monoclinic Bi2NaNbO6 (P21/c) by OFR2 (remark: doubtful: it includes the strain energy of another functional's geometry) -> ΔHf -1.90 eV/atom
triclinic As3S2SbSc6 (P-1), neutral N interstitial defect, 36 atoms/cell by HISS -> average DOS within approximately ±0.4 eV of the Fermi level 0.233 states/eV per atom
(100)-oriented CoLuO3 perovskite surface (Pnma), slab thickness = 8.1 Å by HSE06 -> calculated Eg 2.69 eV
(100)-oriented tetragonal Mg4Zr5 surface (I4/mmm), slab thickness = 14.1 Å by LDA -> average DOS within approximately ±0.2 eV of the Fermi level 1.228 states/eV per atom
tetragonal Ni2Pu2Sn (P4/mbm), Co substituting for Ni, 25% Co substitution by r²SCAN (remark: not the ground state; doubtful) -> average DOS within approximately ±0.4 eV of the Fermi level 1.355 states/eV per atom, spin polarization near the Fermi level 64.36 %, net spin magnetic moment per cell 19.36 μB, maximum site-projected spin moment 5.054 μB
Nb3Ga2C (P4132), (001) surface, 3.5 Å film by PBEsol+DMFT -> calculated Eg 0.00 eV
cubic BaCsH6Ir (F-43m) by PBEsol -> G_Hill 9.08 GPa, E_VRH 24.79 GPa, single-crystal elastic constant C11 48.02 GPa, single-crystal elastic constant C12 22.09 GPa, single-crystal elastic constant C44 7.13 GPa
Pt5ZnAl2 (Cmmm), neutral Zn vacancy, 32-atom cell by r²SCAN -> average DOS within approximately ±0.4 eV of the Fermi level 0.323 states/eV per atom